Computed values

IGZO (R3m), Y incorporated on the In sublattice, RTA, T = 300 K, defect concentration 1×10²⁰ cm⁻³, charge state 0, ordered model by r2SCAN + T-matrix and Boltzmann transport (remark: this method missed its lab check; the real, disordered material conducts heat much less well) => phonon mean free path (below which 50% of the heat is carried) 150 nm